crystal & system & functional & remark & result \\
\hline
fluorinated m-HfO$_{2}$(-111) (18.3 F/nm²) & one impact of a neutral 75 eV Ar atom, normal incidence, aim point 0.1 Å from the highest-lying Hf, line–atom distances 0.54 Å (F, 1.8 Å above top) and 0.10 Å (Hf, at top), 0 K slab, depth = distance below the highest host atom, negative when above & r2SCAN molecular dynamics & one trajectory, not a mean & kinetic energy of the projectile (at 0.7 fs) 75.01 eV; kinetic energy of the projectile (at 4.1 fs) 74.85 eV; kinetic energy of the projectile (at 7.5 fs) 72.95 eV; kinetic energy of the projectile (at 11.1 fs) 60.52 eV; kinetic energy of the projectile (at 13.5 fs) 45.13 eV; kinetic energy of the projectile (at 15.3 fs) 36.06 eV \\
(0001) surface of α-quartz SiO$_{2}$ with 9.7 geminal silanols per nm², after 9.7 OH/nm² have been substituted by F & one impact of a neutral 50 eV Ar atom, normal incidence, aim point 0.1 Å from the highest-lying Si, line–atom distances 0.91 Å (F, 1.3 Å above top) and 0.10 Å (Si, at top), 0 K slab, depth = distance below the highest host atom, negative when above & r2SCAN molecular dynamics & one trajectory, not a mean & kinetic energy of the projectile (at 25.9 fs) 10.23 eV; kinetic energy of the projectile (at 38 fs) 5.02 eV; kinetic energy of the projectile (at 66.5 fs) 1.97 eV; kinetic energy of the projectile (at 137.9 fs) 0.73 eV; kinetic energy of the projectile (at 200.6 fs) 0.79 eV; kinetic energy of the projectile (at 264.7 fs) 0.79 eV \\